Computed values

formula & case & method & remark & quadrupole coupling C_Q of ¹⁷O [MHz] \\
\hline
amorphous InGaZnO4 of low density (5.24 g/cm³) & O atom (bonded to 2 Ga and 1 Zn; to 2 Ga and 2 Zn without the defect; 2.82 Å from the defect) at interstitial H (charge +1; as a hydroxyl; nearest metals Ga at 2.4 Å, Ga at 2.5 Å, Zn at 2.9 Å, Zn at 3.1 Å and Ga at 3.2 Å) & HSE06 on r2SCAN geometries & such values missed their lab check; a learned potential made the glass; the sign means little, as η is near 1 & 4.10 \\